Task: estimate the vdW-DF-C09 result for the (010) CKNS surface (space group Pbcm) (9.9 Å film).
Answer: ionization potential 5.8 eV

Task: estimate the PET-OMat-S (machine-learned potential) result for CaYZn4 (space group Immm).
Answer: isotropic shear modulus μ (Hill approximation) 24.19 GPa, Young's modulus E in the Hill approximation 62.64 GPa, isotropic Poisson ratio (VRH) 0.295, longitudinal acoustic velocity (polycrystalline average) 4.022 km s⁻¹, isotropic aggregate VS 2.169 km s⁻¹ and θD from elastic constants 261.2 K

Task: estimate the optPBE-vdW result for a 2D slab of S3Se5Sn3V (space group Pm) (1 layer).
Answer: density of states within about 0.2 eV of the Fermi energy 0.278 states/eV per atom, spin polarization around the Fermi energy 55.54 % and max. atomic spin moment ms 0.824 μB

Q: What does DFT (PBEsol) give for the (001) F3Pb surface (space group Fm-3m) (4.5 Å film)?
A: The CBM depth below vacuum is 5.5 eV.